DFT results

Compound  Space group  System  Theory  Calculated VBM–CBM gap [eV]
NbPt4Pd2  C2/m  (110) surface, 10.7 Å film  r2SCAN+SOC  0.0
BaLa₂Pt  R3̄m, no. 166  (112̄0)-oriented surface, t_film = 10.6 Å  DFT-HSE06  0.0